Computed values

| Formula | Symmetry | Functional | Remark | Electron-phonon resistivity at 373 K along [100] [uOhm cm] | Phonon-limited electrical resistivity along b at 373 K [uOhm cm] | Phonon-limited electrical resistivity along c at 373 K [uOhm cm] | ρph,avg at 373 K (average over directions) [uOhm cm] |
|---|---|---|---|---|---|---|---|
| intermetallic CaAg₂ | Imma | r2SCAN + Boltzmann transport | this method missed its lab check | 7.22 | 13.3 | 10.1 | 9.61 |